Simulation summary

[transition-state theory on rev-vdW-DF2//r2SCAN+rVV10] amorphous SiO₂ surface with an OH density of 4.1 nm⁻², reaction O-H* + HfCp(NMe2)3 → O-Hf(C5H5)(NMe2)2* + HNMe2 (HfCp(NMe2)3 = (cyclopentadienyl)tris(dimethylamido)hafnium) at a full inhibitor layer of (dimethylamino)trimethylsilane (bound by SiMe3(NMe2) + H* → SiC3H9* + C2H7N; 2.8 per nm²), 1.45 nm² slab cell, gas phase at 10 Pa (remark: not checked against measurements; from a constrained structure, not a true saddle; one patch of a glass that a learned potential made; the slab has a lower form; with estimated vibrations): Arrhenius activation energy for reaction from the adsorbed state (250 °C) = 2.53 eV, log10[k(250 °C)/s⁻¹] for the adsorbed precursor state reacting = -14.1, log10 of the reactive sticking coefficient at 250 °C = -29.2
[transition-state theory on rev-vdW-DF2//r2SCAN+rVV10] clean Ru(0001), reaction HfCl4 → HfCl3* + Cl* at a full inhibitor layer of hexafluoroacetylacetone (enol) (bound by Hhfac → C5HO2F6* + ½ H2; 2.5 per nm²), less one molecule per cell,, 1.57 nm² slab cell, gas phase at 10 Pa (remark: not checked against measurements; with estimated vibrations): Arrhenius activation energy for reaction from the adsorbed state (250 °C) = 0.42 eV, log10[k(250 °C)/s⁻¹] for the adsorbed precursor state reacting = 9.0, log10(k_−1/s⁻¹) for the reverse step at 250 °C = 9.4, log10 of the one-way (forward) rate per site in s⁻¹ at 250 °C, with no reverse reaction = 4.1
[transition-state theory on rev-vdW-DF2//r2SCAN+rVV10] clean Mo(110), reaction phenol → OPh* + H* (by O-H scission), 1.12 nm² slab cell, gas phase at 10 Pa (remark: this method missed its lab check on sticking probabilities): Arrhenius activation energy for reaction from the adsorbed state (250 °C) = 0.19 eV, log10[k(250 °C)/s⁻¹] for the adsorbed precursor state reacting = 11.0, log10(k_−1/s⁻¹) for the reverse step at 250 °C = -0.3, log10 of the reactive sticking coefficient at 250 °C = 0.0
[transition-state theory on r2SCAN+rVV10] amorphous Al₂O₃ surface with an OH density of 7.2 nm⁻², reaction O-H* + HfCl4 → O-HfCl3* + HCl at a full inhibitor layer of ethanol (bound by EtOH + OH* → C2H5O* + H2O; 5.4 per nm²), less one molecule per cell,, 1.11 nm² slab cell, gas phase at 10 Pa (remark: not checked against measurements; one patch of a glass that a learned potential made; the slab has a lower form; with estimated vibrations): Arrhenius activation energy for reaction from the adsorbed state (250 °C) = 0.95 eV, log10 A (s⁻¹), reaction from the adsorbed state, 250 °C = 13.1, log10[k(250 °C)/s⁻¹] for the adsorbed precursor state reacting = 4.0, log10(k_−1/s⁻¹) for the reverse step at 250 °C = 12.5, log10 of the reactive sticking coefficient at 250 °C = -0.1
[transition-state theory on rev-vdW-DF2//r2SCAN+rVV10] NH₂/NH-terminated amorphous Si₃N₄ (4.3 NH₂/nm², 4.3 NH/nm²), reaction CoCp(CO)2 → Co(C5H5)(CO)* + CO (CoCp(CO)2 = dicarbonyl(cyclopentadienyl)cobalt), 1.16 nm² slab cell, gas phase at 10 Pa (remark: this method missed its lab check on sticking probabilities; a spin crossing wasn't calculated; its edge-sharing tetrahedra may be unusually reactive; its electronic state is in doubt; one patch of a glass that a learned potential made; the slab has a lower form; with estimated vibrations): Arrhenius activation energy for reaction from the adsorbed state (250 °C) = 1.53 eV, log10[k(250 °C)/s⁻¹] for the adsorbed precursor state reacting = -3.6, log10(k_−1/s⁻¹) for the reverse step at 250 °C = 7.8, log10 of the reactive sticking coefficient at 250 °C = -15.6
[transition-state theory on optB88-vdW//r2SCAN+rVV10] (3 NH₂ + 1 NH₃) per 4 top Al atoms on AlN(0001), reaction Ru(cymene)(chd) → Ru(cymene)* + chd (Ru(cymene)(chd) = (1,3-cyclohexadiene)(p-cymene)ruthenium), 1.00 nm² slab cell, gas phase at 10 Pa (remark: r2SCAN+rVV10 missed its lab check on sticking probabilities; a lower path may exist; an upper limit; crowded by its periodic images; from a constrained structure, not a true saddle; the polar slab has an unscreened field; with estimated vibrations): Arrhenius activation energy for reaction from the adsorbed state (250 °C) = 2.71 eV, log10[k(250 °C)/s⁻¹] for the adsorbed precursor state reacting = -14.2
[transition-state theory on optB88-vdW//r2SCAN+rVV10] clean W(110), reaction HfI4 → HfI3* + I* at a full inhibitor layer of trimethoxy(propyl)silane (bound by Si(nPr)(OMe)3 → SiC5H13O2* + CH2O* + ½ H2; 2.0 per nm²), less one molecule per cell,, 1.48 nm² slab cell, gas phase at 10 Pa (remark: not checked against measurements; its electronic state is in doubt; the reference layer relaxed to a lower form; with estimated vibrations): Arrhenius activation energy for reaction from the adsorbed state (250 °C) = 0.30 eV, log10[k(250 °C)/s⁻¹] for the adsorbed precursor state reacting = 10.2, log10(k_−1/s⁻¹) for the reverse step at 250 °C = 12.5, log10 of the one-way (forward) rate per site in s⁻¹ at 250 °C, with no reverse reaction = 3.9
[transition-state theory on rev-vdW-DF2//r2SCAN+rVV10] clean Cu(111), reaction HfCl4 → HfCl3* + Cl* at a full inhibitor layer of methanesulfonic acid (bound by MeSO3H → CH3SO3* + ½ H2; 5.4 per nm²), 1.48 nm² slab cell, gas phase at 10 Pa (remark: not checked against measurements; an inhibitor lifts off the surface, over an unknown barrier; from a constrained structure, not a true saddle; includes a rearrangement of the surface; the inhibitors move aside, over an unknown barrier; the reference layer relaxed to a lower form; the top may be a constrained point on the way into the layer; with estimated vibrations): Arrhenius activation energy for reaction from the adsorbed state (250 °C) = 0.42 eV, log10[k(250 °C)/s⁻¹] for the adsorbed precursor state reacting = 9.5, log10(k_−1/s⁻¹) for the reverse step at 250 °C = 0.7, log10 of the reactive sticking coefficient at 250 °C = -0.1
[transition-state theory on rev-vdW-DF2//r2SCAN+rVV10] amorphous HfO2 with 6.7 OH per nm², reaction [C6H13S]* + HfCp(NMe2)3 → NMe2* + [C6H13S]Hf(C5H5)(NMe2)2 (HfCp(NMe2)3 = (cyclopentadienyl)tris(dimethylamido)hafnium) at a full inhibitor layer of hexanethiol (bound by HexSH + OH* → C6H13S* + H2O; 4.2 per nm²), less one molecule per cell,, 1.19 nm² cell, gas at 10 Pa (remark: not checked against measurements; from a constrained structure, not a true saddle; one patch of a glass that a learned potential made; with estimated vibrations): Arrhenius activation energy for reaction from the adsorbed state (250 °C) = 1.85 eV, log10[k(250 °C)/s⁻¹] for the adsorbed precursor state reacting = -9.8, log10(k_−1/s⁻¹) for the reverse step at 250 °C = -4.5, log10 of the reactive sticking coefficient at 250 °C = -21.9
[transition-state theory on optB88-vdW//r2SCAN+rVV10] amorphous TiO₂ surface with an OH density of 4.1 nm⁻², reaction [C6H6N]* + MoO2Cl2 → Cl* + [C6H6N]MoO2Cl at a full inhibitor layer of aniline (bound by aniline + OH* → C6H6N* + H2O; 2.7 per nm²), less one molecule per cell,, 1.46 nm² slab cell, gas phase at 10 Pa (remark: not checked against measurements; a higher saddle may lie on the way; an unconfirmed saddle; one patch of a glass that a learned potential made; with estimated vibrations): Arrhenius activation energy for reaction from the adsorbed state (400 °C) = 0.69 eV, log10[k(400 °C)/s⁻¹] for the adsorbed precursor state reacting = 8.0, log10(k_−1/s⁻¹) for the reverse step at 400 °C = 8.8, log10 of the reactive sticking coefficient at 400 °C = -0.1
[transition-state theory on r2SCAN+rVV10] disordered RuO₂ layer on Ru(0001), with 3.8 OH per nm² (a model of ruthenium's native oxide), reaction [C2H3O2]* + Hf(NMe2)4 → NMe2* + [C2H3O2]Hf(NMe2)3* (Hf(NMe2)4 = tetrakis(dimethylamido)hafnium) at a full inhibitor layer of acetic acid (bound by AcOH + OH* → C2H3O2* + H2O; 3.8 per nm²), 1.57 nm² slab cell, gas phase at 10 Pa (remark: not checked against measurements; from a constrained structure, not a true saddle; one patch of a glass that a learned potential made; other bonds change too; with estimated vibrations): Arrhenius activation energy for reaction from the adsorbed state (250 °C) = 0.02 eV, log10 A (s⁻¹), reaction from the adsorbed state, 250 °C = 13.1, log10[k(250 °C)/s⁻¹] for the adsorbed precursor state reacting = 12.9, log10(k_−1/s⁻¹) for the reverse step at 250 °C = 10.7, log10 of the one-way (forward) rate per site in s⁻¹ at 250 °C, with no reverse reaction = 4.1
[transition-state theory on rev-vdW-DF2//r2SCAN+rVV10] hydroxylated m-ZrO₂(1̄11) with 4.5 bridging OH/nm², reaction O-H* + Hf(NMe2)4 → O-Hf(NMe2)3* + HNMe2 (Hf(NMe2)4 = tetrakis(dimethylamido)hafnium) at a full inhibitor layer of bis(dimethylamino)dimethylsilane (bound by SiMe2(NMe2)2 + H* → SiC4H12N* + C2H7N; 2.3 per nm²), less one molecule per cell,, 1.33 nm² slab cell, gas phase at 10 Pa (remark: not checked against measurements; with estimated vibrations): Arrhenius activation energy for reaction from the adsorbed state (250 °C) = 0.46 eV, log10[k(250 °C)/s⁻¹] for the adsorbed precursor state reacting = 8.6, log10(k_−1/s⁻¹) for the reverse step at 250 °C = 9.2, log10 of the reactive sticking coefficient at 250 °C = -3.3
[transition-state theory on HSE06-D3(BJ)//r2SCAN+rVV10] amorphous WO₃ with 4.1 OH/nm² (model of the native oxide on W), reaction MoCl5 → MoCl4* + Cl* at a full inhibitor layer of (dimethylamino)trimethylsilane (bound by SiMe3(NMe2) + H* → SiC3H9* + C2H7N; 2.7 per nm²), less one molecule per cell,, 1.46 nm² slab cell, gas phase at 10 Pa (remark: not checked against measurements; from a constrained structure, not a true saddle; one patch of a glass that a learned potential made; with estimated vibrations): Arrhenius activation energy for reaction from the adsorbed state (400 °C) = 0.35 eV, log10[k(400 °C)/s⁻¹] for the adsorbed precursor state reacting = 10.6, log10(k_−1/s⁻¹) for the reverse step at 400 °C = 10.4, log10 of the one-way (forward) rate per site in s⁻¹ at 400 °C, with no reverse reaction = 3.8
[transition-state theory on optB88-vdW//r2SCAN+rVV10] amorphous Si2N2O with 1.7 NH2, 3.4 OH and 3.4 NH per nm², reaction O-H* + SiH4 → O-SiH3* + H2, 1.18 nm² cell, gas at 10 Pa (remark: r2SCAN+rVV10 missed its lab check on sticking probabilities; its edge-sharing tetrahedra may be unusually reactive; one patch of a glass that a learned potential made; the slab has a lower form): Arrhenius activation energy for reaction from the adsorbed state (250 °C) = 1.29 eV, log10[k(250 °C)/s⁻¹] for the adsorbed precursor state reacting = -0.8, log10(k_−1/s⁻¹) for the reverse step at 250 °C = -7.8, log10 of the reactive sticking coefficient at 250 °C = -12.9
[transition-state theory on r2SCAN+rVV10] bare TiN(100), reaction Ru(tmm)(CO)3 → Ru(tmm)(CO)2* + CO* (Ru(tmm)(CO)3 = tricarbonyl(trimethylenemethane)ruthenium) at a full inhibitor layer of trichloro(propyl)silane (bound by Si(nPr)Cl3 → SiC3H7Cl2* + Cl*; 1.7 per nm²), 1.78 nm² cell, gas at 10 Pa (remark: not checked against measurements; from a constrained structure, not a true saddle; with estimated vibrations): Arrhenius activation energy for reaction from the adsorbed state (250 °C) = 1.62 eV, log10 A (s⁻¹), reaction from the adsorbed state, 250 °C = 13.1, log10[k(250 °C)/s⁻¹] for the adsorbed precursor state reacting = -2.5, log10(k_−1/s⁻¹) for the reverse step at 250 °C = 1.2, log10 of the one-way (forward) rate per site in s⁻¹ at 250 °C, with no reverse reaction = -6.5
[transition-state theory on r2SCAN+rVV10] dimerized Si(100)-(2×1) surface saturated with one H atom per dimer atom, reaction Si-H* + MoOF4 → Si-F* + MoHOF3, 1.18 nm² slab cell, gas phase at 10 Pa (remark: this method missed its lab check on sticking probabilities; an electron probably moves on adsorption): Arrhenius activation energy for reaction from the adsorbed state (250 °C) = 0.89 eV, log10 A (s⁻¹), reaction from the adsorbed state, 250 °C = 12.6, log10[k(250 °C)/s⁻¹] for the adsorbed precursor state reacting = 4.0